{"compound": "amorphous phase of InGaZnO4 (270 K/ps quench)", "system": "O atom (bonded to 2 In and 1 Ga at 2.01 to 2.23 Å), defect-free, quenched sample 6", "method": "LAK on r²SCAN geometries", "remark": "such values missed their lab check; a learned potential made the glass", "¹⁷O quadrupolar coupling constant C_Q [MHz]": 1.43}
{"compound": "amorphous oxide of In and Zn in the atomic ratio 1:5", "system": "O atom (bonded to 3 Zn; to 1 In and 3 Zn without the defect; 2.88 Å from the defect) at interstitial H (charge -1; as a hydroxyl; nearest metals In at 2.3 Å, Zn at 2.4 Å, Zn at 2.5 Å, Zn at 2.5 Å and Zn at 2.6 Å)", "method": "LAK on r²SCAN geometries", "remark": "such values missed their lab check; a learned potential made the glass; metals trap two of the electrons, and in HSE06 such forms are almost never as stable as charge +1", "¹⁷O quadrupolar coupling constant C_Q [MHz]": 2.91}
{"compound": "amorphous InGaZnO_x (In/Ga/Zn molar ratio 1/1/2)", "system": "O atom (bonded to 2 In and 1 Ga; 3.25 Å from the defect) at an O vacancy holding one H (charge +1; as H on metal; the missing O was bonded to 1 In, 1 Ga and 2 Zn; nearest metals In at 2.0 Å, Zn at 2.3 Å, Zn at 2.4 Å, Ga at 2.7 Å and Zn at 3.5 Å)", "method": "HSE06 on r²SCAN geometries", "remark": "such values missed their lab check; a learned potential made the glass; includes a lasting rearrangement of the glass", "¹⁷O quadrupolar coupling constant C_Q [MHz]": -4.07}
{"compound": "amorphous InGaZnO_x (In/Ga/Zn molar ratio 4/2/3)", "system": "O atom (bonded to 2 In and 1 Zn; 3.50 Å from the defect) at interstitial H (charge -1; as H on metal; nearest metals In at 1.7 Å, In at 2.4 Å, In at 3.1 Å, Zn at 3.3 Å and Zn at 3.6 Å)", "method": "r2SCAN meta-GGA", "remark": "such values missed their lab check; a learned potential made the glass; usually not the lowest form at this charge; the sign means little, as η is near 1", "¹⁷O quadrupolar coupling constant C_Q [MHz]": -3.28, "η_Q": 0.95}
{"compound": "amorphous In-Ga-Zn oxide (In:Ga:Zn = 5:1:3)", "system": "O atom (bonded to 2 In and 2 Zn; 2.58 Å from the defect) at interstitial H (charge -1; as H on metal; nearest metals Zn at 1.6 Å, Zn at 1.7 Å, Zn at 2.9 Å, In at 2.9 Å and Ga at 3.0 Å)", "method": "LAK on r²SCAN geometries", "remark": "such values missed their lab check; a learned potential made the glass; usually not the lowest form at this charge", "¹⁷O quadrupolar coupling constant C_Q [MHz]": -1.69}
{"compound": "amorphous oxide of In and Ga in the atomic ratio 3:1", "system": "O atom (bonded to 2 In and 1 Ga at 1.82 to 2.22 Å), defect-free, quenched sample 4", "method": "r2SCAN meta-GGA", "remark": "such values missed their lab check; a learned potential made the glass", "¹⁷O quadrupolar coupling constant C_Q [MHz]": 3.72, "η_Q": 0.56}
{"compound": "amorphous In-Ga oxide (In:Ga = 1:1)", "system": "O atom (bonded to 2 In and 2 Ga; 3.30 Å from the defect) at interstitial H (charge +1; as a hydroxyl; nearest metals Ga at 2.4 Å, In at 2.6 Å, Ga at 2.9 Å, In at 3.0 Å and In at 3.2 Å)", "method": "r2SCAN meta-GGA", "remark": "such values missed their lab check; a learned potential made the glass", "¹⁷O quadrupolar coupling constant C_Q [MHz]": 2.81, "η_Q": 0.81}
{"compound": "amorphous InGaZnO_x (In/Ga/Zn molar ratio 4/1/1)", "system": "O atom (bonded to 4 In at 2.12 to 2.30 Å), defect-free, quenched sample 4", "method": "r²SCAN with semicore states", "remark": "such values missed their lab check; a learned potential made the glass", "¹⁷O quadrupolar coupling constant C_Q [MHz]": -1.42}
{"compound": "amorphous oxide of In and Zn in the atomic ratio 1:2", "system": "O atom (bonded to 1 In and 3 Zn; 3.92 Å from the defect) at interstitial H (charge +1; as a hydroxyl; nearest metals Zn at 2.5 Å, Zn at 2.5 Å, In at 2.7 Å, In at 2.9 Å and Zn at 3.1 Å)", "method": "r2SCAN meta-GGA", "remark": "such values missed their lab check; a learned potential made the glass; includes a lasting rearrangement of the glass", "¹⁷O quadrupolar coupling constant C_Q [MHz]": 1.56, "η_Q": 0.82}
{"compound": "amorphous InGaZnO_x (In/Ga/Zn molar ratio 2/3/1)", "system": "O atom (neighbours Ga at 1.95 Å (which has 5 O), Zn at 1.99 Å (4 O), In at 2.13 Å (6 O); 3.48 Å from the defect) at an O vacancy (charge 0; the missing O was bonded to 1 In and 2 Ga; nearest metals In at 1.4 Å, Ga at 2.0 Å, Ga at 2.5 Å, Zn at 3.5 Å and Ga at 3.5 Å)", "method": "r2SCAN meta-GGA", "remark": "such values missed their lab check; a learned potential made the glass", "¹⁷O quadrupolar coupling constant C_Q [MHz]": -2.96, "η_Q": 0.29}
{"compound": "amorphous oxide of Ga and Zn in the atomic ratio 1:1", "system": "O atom (bonded to 1 Ga and 2 Zn; 3.47 Å from the defect) at an O vacancy holding two H (charge +2; as one H on metal and a hydroxyl; the missing O was bonded to 2 Ga and 1 Zn; nearest metals Ga at 1.7 Å, Ga at 2.1 Å, Zn at 2.2 Å, Zn at 3.3 Å and Zn at 3.5 Å)", "method": "r2SCAN meta-GGA", "remark": "such values missed their lab check; a learned potential made the glass", "¹⁷O quadrupolar coupling constant C_Q [MHz]": 5.55, "η_Q": 0.29}
{"compound": "amorphous oxide of In and Ga in the atomic ratio 2:1", "system": "O atom (bonded to 2 In and 1 Ga at 1.81 to 2.18 Å), defect-free, quenched sample 1", "method": "LAK on r²SCAN geometries", "remark": "such values missed their lab check; a learned potential made the glass", "¹⁷O quadrupolar coupling constant C_Q [MHz]": 4.62}
{"compound": "amorphous InGaZnO_x (In/Ga/Zn molar ratio 1/1/4)", "system": "O atom (bonded to 4 Zn; 3.55 Å from the defect) at an O vacancy (charge +2; the missing O was bonded to 2 Ga and 1 Zn; nearest metals Zn at 2.6 Å, Ga at 3.0 Å, Zn at 3.1 Å, Ga at 3.1 Å and In at 3.1 Å)", "method": "HSE06 on r²SCAN geometries", "remark": "such values missed their lab check; a learned potential made the glass; includes a lasting rearrangement of the glass", "¹⁷O quadrupolar coupling constant C_Q [MHz]": -2.18}
{"compound": "amorphous oxide of In and Ga in the atomic ratio 1:5", "system": "O atom (bonded to 2 In and 2 Ga; 2.68 Å from the defect) at an O vacancy holding one H (charge +1; as H on metal; the missing O was bonded to 1 In and 2 Ga; nearest metals Ga at 1.8 Å, In at 2.2 Å, Ga at 2.3 Å, Ga at 3.4 Å and Ga at 3.7 Å)", "method": "LAK on r²SCAN geometries", "remark": "such values missed their lab check; a learned potential made the glass", "¹⁷O quadrupolar coupling constant C_Q [MHz]": -3.05}
{"compound": "amorphous InGaZnO_x (In/Ga/Zn molar ratio 10/1/1)", "system": "O atom (bonded to 3 In; 3.71 Å from the defect) at an O vacancy (charge 0; the missing O was bonded to 3 In; nearest metals In at 1.8 Å, In at 1.8 Å, In at 3.0 Å, In at 3.2 Å and In at 3.5 Å)", "method": "LAK on r²SCAN geometries", "remark": "such values missed their lab check; a learned potential made the glass", "¹⁷O quadrupolar coupling constant C_Q [MHz]": 3.79}
{"compound": "amorphous form of In2O3", "system": "O atom (bonded to 4 In at 2.16 to 2.30 Å), defect-free, quenched sample 1", "method": "r²SCAN with semicore states", "remark": "such values missed their lab check; a learned potential made the glass; the sign means little, as η is near 1", "¹⁷O quadrupolar coupling constant C_Q [MHz]": 1.41}
{"compound": "amorphous oxide of Ga and Zn in the atomic ratio 5:1", "system": "O atom (bonded to 2 Ga and 1 Zn; 2.58 Å from the defect) at an O vacancy holding one H (charge +1; as H on metal; the missing O was bonded to 3 Ga; nearest metals Ga at 1.8 Å, Ga at 2.2 Å, Ga at 2.4 Å, Ga at 3.3 Å and Ga at 3.5 Å)", "method": "HSE06 on r²SCAN geometries", "remark": "such values missed their lab check; a learned potential made the glass", "¹⁷O quadrupolar coupling constant C_Q [MHz]": 4.56}
{"compound": "amorphous In-Ga-Zn oxide (In:Ga:Zn = 1:3:2)", "system": "O atom (bonded to 1 In and 2 Ga; to 2 Ga without the defect; 2.57 Å from the defect) at an O vacancy holding one H (charge -1; as H on metal; the missing O was bonded to 2 In and 1 Ga; nearest metals In at 1.4 Å, In at 1.8 Å, Ga at 2.3 Å, Zn at 3.4 Å and Zn at 3.4 Å)", "method": "r2SCAN meta-GGA", "remark": "such values missed their lab check; a learned potential made the glass; metals trap two of the electrons, and in HSE06 such forms are almost never as stable as charge +1", "¹⁷O quadrupolar coupling constant C_Q [MHz]": 4.27, "η_Q": 0.39}
{"compound": "amorphous InGaZnO_x (In/Ga/Zn molar ratio 3/2/1)", "system": "O atom (bonded to 1 In, 1 Ga and 1 Zn; 3.61 Å from the defect) at interstitial H (charge +1; as a hydroxyl; nearest metals Zn at 2.4 Å, Ga at 2.5 Å, In at 2.6 Å, In at 2.9 Å and Ga at 3.0 Å)", "method": "LAK on r²SCAN geometries", "remark": "such values missed their lab check; a learned potential made the glass", "¹⁷O quadrupolar coupling constant C_Q [MHz]": 4.09}
{"compound": "amorphous InGaZnO_x (In/Ga/Zn molar ratio 5/1/6)", "system": "O atom (bonded to 2 In and 2 Zn; 3.92 Å from the defect) at interstitial H (charge -1; as H on metal; nearest metals Zn at 1.7 Å, Zn at 1.7 Å, Zn at 1.8 Å, In at 2.9 Å and Zn at 3.3 Å)", "method": "r2SCAN meta-GGA", "remark": "such values missed their lab check; a learned potential made the glass; usually not the lowest form at this charge; includes a lasting rearrangement of the glass", "¹⁷O quadrupolar coupling constant C_Q [MHz]": -2.50, "η_Q": 0.13}
{"compound": "amorphous InGaZnO_x (In/Ga/Zn molar ratio 2/1/2)", "system": "O atom (bonded to 2 Ga and 1 Zn at 1.85 to 1.99 Å), defect-free, quenched sample 3", "method": "HSE06 on r²SCAN geometries", "remark": "such values missed their lab check; a learned potential made the glass", "¹⁷O quadrupolar coupling constant C_Q [MHz]": 3.91}
{"compound": "amorphous In-Ga-Zn oxide (In:Ga:Zn = 3:1:2)", "system": "O atom (bonded to 2 In and 1 Ga; 2.35 Å from the defect) at interstitial H (charge -1; as a hydroxyl; nearest metals In at 2.6 Å, In at 2.6 Å, Ga at 2.7 Å, Zn at 2.8 Å and In at 3.1 Å)", "method": "LAK on r²SCAN geometries", "remark": "such values missed their lab check; a learned potential made the glass; it may ionize in a larger cell; metals trap two of the electrons, and in HSE06 such forms are almost never as stable as charge +1", "¹⁷O quadrupolar coupling constant C_Q [MHz]": 4.47}
{"compound": "amorphous oxide of In and Zn in the atomic ratio 5:1", "system": "O atom (bonded to 3 In and 1 Zn at 1.97 to 2.39 Å), defect-free, quenched sample 1", "method": "r2SCAN meta-GGA", "remark": "such values missed their lab check; a learned potential made the glass", "¹⁷O quadrupolar coupling constant C_Q [MHz]": -2.62, "η_Q": 0.75}
{"compound": "amorphous form of Ga2O3", "system": "O atom (bonded to 3 Ga at 1.86 to 1.88 Å), defect-free, quenched sample 3", "method": "LAK on r²SCAN geometries", "remark": "such values missed their lab check; a learned potential made the glass", "¹⁷O quadrupolar coupling constant C_Q [MHz]": 6.04}
{"compound": "amorphous In-Ga-Zn oxide (In:Ga:Zn = 1:3:6)", "system": "O atom (bonded to 1 In, 1 Ga and 1 Zn at 1.82 to 2.09 Å), defect-free, quenched sample 4", "method": "r²SCAN with semicore states", "remark": "such values missed their lab check; a learned potential made the glass", "¹⁷O quadrupolar coupling constant C_Q [MHz]": 4.87}
{"compound": "amorphous InGaZnO_x (In/Ga/Zn molar ratio 2/1/1)", "system": "O atom (bonded to 2 In and 2 Zn; 2.44 Å from the defect) at an O vacancy holding two H (charge 0; as two H on metals; the missing O was bonded to 1 In, 1 Ga and 2 Zn; nearest metals In at 1.9 Å, Ga at 2.0 Å, Zn at 2.1 Å, Zn at 2.2 Å and Zn at 3.6 Å)", "method": "r2SCAN meta-GGA", "remark": "such values missed their lab check; a learned potential made the glass", "¹⁷O quadrupolar coupling constant C_Q [MHz]": -1.69, "η_Q": 0.88}
{"compound": "amorphous oxide of In and Zn in the atomic ratio 2:1", "system": "O atom (bonded to 2 In and 2 Zn at 1.92 to 2.36 Å), defect-free, quenched sample 2", "method": "r2SCAN meta-GGA", "remark": "such values missed their lab check; a learned potential made the glass", "¹⁷O quadrupolar coupling constant C_Q [MHz]": -2.66, "η_Q": 0.20}
{"compound": "amorphous InGaZnO_x (In/Ga/Zn molar ratio 3/1/1)", "system": "O atom (bonded to 2 In and 1 Ga; 2.99 Å from the defect) at interstitial H (charge -1; as H on metal; nearest metals Ga at 1.6 Å, Ga at 2.1 Å, Ga at 3.1 Å, In at 3.2 Å and In at 3.2 Å)", "method": "r2SCAN meta-GGA", "remark": "such values missed their lab check; a learned potential made the glass; usually not the lowest form at this charge", "¹⁷O quadrupolar coupling constant C_Q [MHz]": 5.49, "η_Q": 0.41}
{"compound": "amorphous InGaZnO_x (In/Ga/Zn molar ratio 2/1/3)", "system": "O atom (of a hydroxyl; neighbours Zn at 1.97 Å (which has 4 O), Ga at 2.18 Å (5 O), In at 2.26 Å (6 O); H at 1.009 Å; 1.01 Å from the defect) at interstitial H (charge -1; as a hydroxyl; nearest metals Ga at 2.4 Å, Zn at 2.5 Å, Zn at 2.5 Å, In at 2.5 Å and Zn at 2.6 Å)", "method": "r2SCAN meta-GGA", "remark": "such values missed their lab check; a learned potential made the glass; it may ionize in a larger cell; metals trap two of the electrons, and in HSE06 such forms are almost never as stable as charge +1; includes a lasting rearrangement of the glass", "¹⁷O quadrupolar coupling constant C_Q [MHz]": -3.64, "η_Q": 0.58}